{"formula": "AsKSr", "sg": "No. 129", "xc": "AM05", "me* [m_0]": 0.22}
{"formula": "AlBiHRb", "sg": "No. 156", "xc": "DFT-PBEsol", "me* [m_0]": 0.05}
{"formula": "C22H24S2", "sg": "No. 2", "case": "under 1.5 GPa pressure", "xc": "DFT (LDA)", "me* [m_0]": 4.51}
{"formula": "AgCd2GaS4", "sg": "No. 31", "xc": "DFT-r2SCAN", "me* [m_0]": 0.17}
{"formula": "Mo2SeTe7W2", "sg": "No. 156", "case": "+2% uniaxial deformation along [1-100]", "xc": "rev-vdW-DF2", "me* [m_0]": 0.78}
{"formula": "R-niobium pentoxide", "sg": "No. 12", "case": "+1% isotropic strain within the (010) plane", "xc": "DFT-HSE06", "me* [m_0]": 0.67, "expt.": "Nb2O5 (α): electron mass 4 m_e (oxygen-deficient, n-type, Seebeck effect)"}
{"formula": "ordered Al0.5Ga0.5N", "sg": "No. 156", "case": "+1.2% uniaxial deformation along [0001]", "xc": "DFT-PBEsol", "me* [m_0]": 0.23}
{"formula": "C26H18Se2", "sg": "No. 2", "case": "under 0.5 GPa pressure", "xc": "rVV10", "remark": "doubtful: the cell isn't fully relaxed", "me* [m_0]": 7.14}
{"formula": "A-lanthanum oxide", "xc": "DFT-PBEsol", "remark": "doubtful", "me* [m_0]": 1.35}
{"formula": "O4STe", "sg": "No. 15", "xc": "rev-vdW-DF2", "remark": "doubtful", "me* [m_0]": 1.66}
{"formula": "AuGaSe2", "sg": "Ibam", "xc": "mTASK", "me* [m_0]": 0.22}
{"formula": "CuBiTe3", "sg": "Cmc21", "xc": "vdW-DF3-opt2", "remark": "doubtful: the gap is so narrow that the bands may be inverted", "me* [m_0]": 0.30}
{"formula": "Cs2HfBr5I", "sg": "I4mm", "xc": "DFT-HSE06", "remark": "doubtful", "me* [m_0]": 1.50}
{"formula": "FrRb2NbTe4", "sg": "I-42m", "xc": "DFT-HSE06", "me* [m_0]": 0.80}
{"formula": "Al5Ga3N8", "sg": "C222", "case": "-0.75% uniaxial strain along [100]", "xc": "DFT-r2SCAN", "me* [m_0]": 0.34}
{"formula": "CsHgRbTe", "sg": "No. 93", "xc": "DFT-PBEsol", "remark": "doubtful", "me* [m_0]": 0.32}
{"formula": "MgBeGe2P4", "sg": "I-4", "xc": "DFT-r2SCAN", "remark": "doubtful", "me* [m_0]": 0.51}
{"formula": "C5H5BrClN", "sg": "Pca21", "case": "at 0.5 GPa", "xc": "PBEsol+D3", "me* [m_0]": 4.28}
{"formula": "C16H4Cl4N4", "sg": "No. 2", "case": "+1% biaxial strain in (010), no Poisson relaxation", "xc": "r²SCAN+D3(BJ)-ATM", "remark": "doubtful", "me* [m_0]": 5.66}
{"formula": "C8H6S2", "sg": "No. 14", "case": "+1.5% [001] uniaxial strain, lateral dimensions fixed", "xc": "rVV10", "me* [m_0]": 2.75}
{"formula": "AgBSe2", "sg": "No. 122", "xc": "DFT-PBEsol", "me* [m_0]": 0.37}
{"formula": "AlCs2I6Na", "sg": "No. 164", "xc": "DFT-PBEsol", "me* [m_0]": 0.47}
{"formula": "Cd3S4Se4Zn5", "sg": "No. 156", "xc": "DFT-PBEsol", "me* [m_0]": 0.11}
{"formula": "HfMg2N4Zr", "sg": "No. 10", "xc": "MGGAC", "remark": "doubtful", "me* [m_0]": 0.38}
{"formula": "Sr3V2O8", "sg": "R-3m", "case": "+1% biaxial strain in the (10-10) plane", "xc": "DFT-PBEsol", "remark": "doubtful", "me* [m_0]": 1.99}
{"formula": "magnesium telluride (MgTe)", "sg": "No. 216", "xc": "WC", "me* [m_0]": 0.16}
{"formula": "15R-SiC", "sg": "R3m", "case": "+0.75% shear strain between [11-20] and [1-100]", "xc": "GFN1-xTB (tight binding)", "remark": "doubtful", "me* [m_0]": 0.55, "expt.": "unstrained SiC (15R, R3m): electron mass 1 m_e"}
{"formula": "LiZrCoSi", "sg": "F-43m", "xc": "HSEsol", "me* [m_0]": 1.25}
{"formula": "HfPtSe8Sn2", "sg": "No. 156", "xc": "mBEEF", "me* [m_0]": 0.45}
{"formula": "KLiO4Zn3", "sg": "No. 8", "case": "+1% isotropic strain within the (001) plane", "xc": "DFT (LDA)", "remark": "doubtful: the differences between the cells may be largely numerical noise or rounding", "me* [m_0]": 0.29}
{"formula": "Cl2Mg2OS", "sg": "No. 5", "xc": "HSE06+D3", "me* [m_0]": 0.51}
{"formula": "SrLa2SnO6", "sg": "R-3", "xc": "DFT-r2SCAN", "me* [m_0]": 0.52}